Calculated properties

At the r2SCAN meta-GGA level, a (010) slab of monoclinic Al10Ba3GeO20 (#12) (top layer 2 O, then 2 Al) shows an E_surf of 2.29 J m⁻².
At the r2SCAN meta-GGA level, the (102) surface of SrZnSbF (P4/nmm) (ending in ZnF over Sb) shows an E_surf of 0.43 J m⁻².
At the r2SCAN meta-GGA level, a (101) slab of tetragonal V5SiB2 (#140) (top layer half a plane of V, then V and B) shows an E_surf of 3.74 J m⁻².
At the r2SCAN meta-GGA level, the (010) surface of Na2Al2Si3O10·2H2O (Fdd2) (ending in H over AlO) shows an E_surf of 0.79 J m⁻².
According to r2SCAN meta-GGA, a (103) slab of tetragonal Ga2CuPtSr (#129) (top layer CuGa, then Pt) has an E_surf of 0.96 J m⁻².
At the r2SCAN meta-GGA level, a (001) slab of orthorhombic Ir5Co4 (#71) (top layer half a plane of Ir, then Co2Ir) shows an E_surf of 2.65 J m⁻².
At the r2SCAN meta-GGA level, the (100) surface of Zr6CON (P42nm) (ending in 3 Zr over CON) shows an E_surf of 2.47 J m⁻².
According to r2SCAN meta-GGA, the (001) surface of LaIr2Ga2 (I4/mmm) (ending in half a plane of La over Ga) has an E_surf of 1.26 J m⁻².
According to r2SCAN+rVV10, a (010) slab of anorpiment (arsenic(III) sulfide) (#2) (top layer S, then S and As) has an E_surf of 0.33 J m⁻².
According to r2SCAN meta-GGA, the (011) surface of CoNi2 (Immm) (ending in half a plane of Co over Ni) has an E_surf of 2.83 J m⁻².
According to r2SCAN+U, the (101) surface of SrMnO(BO3) (Pnma) (ending in O (out of SrO3) over B, SrO2 (out of SrO3) and Sr) has an E_surf of 1.04 J m⁻².
At the r2SCAN meta-GGA level, a (100) slab of tetragonal AlZn2LaGe (#129) (top layer AlZn2LaGe, then AlZn2LaGe) shows an E_surf of 1.11 J m⁻².
At the r2SCAN+rVV10 level, the (100) surface of SrBi3 (Pm-3m) (ending in half a plane of Bi over SrBi) shows an E_surf of 0.58 J m⁻².
At the r2SCAN meta-GGA level, a (100) slab of L12 Rh3Ta (top layer half a plane of Rh, then TaRh) shows an E_surf of 3.06 J m⁻².
At the r2SCAN meta-GGA level, a (301) slab of orthorhombic In2GeS4 (#62) (top layer 2 S, then 2 S and In) shows an E_surf of 0.25 J m⁻².
At the r2SCAN+rVV10 level, a (10-10) slab of rhombohedral PtHo7I12 (#148) (top layer I, then I, I, Ho, I, Ho, I, I, Ho and HoPt) shows an E_surf of 0.29 J m⁻².